Calculated properties

## rupture of the boron–oxygen bond of B(OH)$_2$–OSi(OH)$_3$, a molecular model of borosilicate glass, through H$_3$O⁺-mediated acid hydrolysis in water, 1 further explicit water, etchant at 1 mol/L, associative path
PBE0-D3(BJ)/SMD//B3LYP-D4 results
remark: this method missed its lab check; the change with temperature is unreliable; with so few waters the separated reactants lie too high, so the etchant seems too reactive
log10 of the Eyring rate per bond in s⁻¹ (80 °C, 1 mol/L of etchant): 0.8
log10 of the Eyring rate per bond in s⁻¹ (160 °C, 1 mol/L of etchant): 1.5

## rearranged form of α-cristobalite SiO2(101) with NH2, after replacing 4.9 NH2 per nm² by Cl, reaction NH2(surface) + HCl(g) → Cl(surface) + NH3(g), 1.63 nm² cell
HSE06//r2SCAN+rVV10 results
remark: not checked against measurements; the surface is metastable, as it has a lower form
mean reaction energy (from zero up to this coverage): -0.27 eV
mean reaction energy (from 3.7 per nm² up to this coverage): -0.23 eV

## the reaction CH2C(C)C(CH)CH2* + O* → CH2C(C)C(C)CH2* + OH* on Ru(10-15)
r2SCAN+rVV10//rev-vdW-DF2 results
remark: not checked against measurements
reaction energy (each species adsorbed separately): -0.06 eV

## beta-Si$_3$N$_4$, substitutional Fe impurity at the Si site (Fe$_\text{Si}$), charge state -1, 5 unpaired electrons, free-carrier scattering neglected, defect concentration 1 × 10²⁰ cm⁻³
r2SCAN + T-matrix and Boltzmann transport results
remark: this method missed its lab check on dopants that give free carriers; leaves out scattering by the defect's spin or reorientation; this method makes the pure crystal's conductivity far too high
mean phonon-defect scattering rate from the mass change alone (2 THz): 0.14 ns⁻¹
mean phonon-defect scattering rate from the mass change alone (3 THz): 1.0 ns⁻¹
mean phonon-defect scattering rate from the mass change alone (4 THz): 2.9 ns⁻¹
mean phonon-defect scattering rate from the mass change alone (6 THz): 29 ns⁻¹
mean phonon-defect scattering rate from the mass change alone (8 THz): 46 ns⁻¹
mean phonon-defect scattering rate from the mass change alone (12 THz): 34 ns⁻¹

## barium-doped ZrO$_2$, antipolar orthorhombic phase (Pbca), 3.12% of cation sites doped, 1.56% of oxygen sites vacant as compensation, film constrained in plane to the (001) net of the polar phase, biaxially strained by +3%, own lowest-energy orientation, alloy modeled by one Zr$_{31}$BaO$_{63}$ SQS
r2SCAN+rVV10 results
effective coordination number of Ba: 7.3
mean bond length of Ba: 2.665 Å
effective coordination number of Zr: 6.6
mean bond length of Zr: 2.162 Å
effective coordination number of O: 3.3
mean bond length of O: 2.160 Å

## OH-terminated a-Ta$_2$O$_5$ with 6.3 HF/nm² adsorbed (rearranged structure), surface area of 1.27 nm² per cell
RPBE//r2SCAN+rVV10 results
remark: a rebuilt layer, which a real surface needn't reach; one patch of a glass that a learned potential made
shift of the vacuum level from the unmodified surface (against the potential deep in the slab): 1.05 eV

## zincblende GeSi, substitutional Mn impurity at the Si site (Mn$_\text{Si}$)
r2SCAN with HSE06 band edges results
remark: less sure for a partly filled d or f shell; this method missed its lab check
transition level above valence band (0/-1): 0.57 eV
transition level below conduction band (0/-1): 0.52 eV

## fluorine interstitial (F_i) in a-In-Ga-Zn-O with In:Ga:Zn = 2:2:1, site where it relaxes to a fluoride ion in charge state -1, d(F–In) = 2.18, 2.46 Å, d(F–Ga) = 2.22 Å, E$_F$ = E$_{CBM}$, μ_F = ½E(F$_2$)
HSE06 (relaxed in HSE06) results
remark: a learned potential made the glass; not checked against measurements; one site in one model
formation energy (charge -1): -3.24 eV